DFT results

When a Ge dangling bond backed by two Si and one Ge near the interface of SiO$_{2}$ on relaxed Si$_{0.75}$Ge$_{0.25}$(001) (1.4 Å into the Si0.75Ge0.25 from interface 1, total charge 0, reaction: Ge• + H2O → Ge-OH + H) is calculated with RPBE (remark: one path at one site in one model; the released atom ends up bonded, not free; the products have a lower arrangement; not checked against measurements), the energy of the final state relative to the neutral dangling bond alone and H2O in the gas is 1.69 eV.
When a Si dangling bond (backed by three O) near the interface of SiO2 on Si(001) (model 3) (3.6 Å into the amorphous SiO2 from interface 2, total charge 0, reaction: Si• + H2O → Si-OH + H) is calculated with r2SCAN+rVV10 (remark: one path at one site in one model; the bonds that change differ from those named; the products have a lower arrangement; not checked against measurements), the energy of the final state relative to the neutral dangling bond alone and H2O in the gas is -0.89 eV.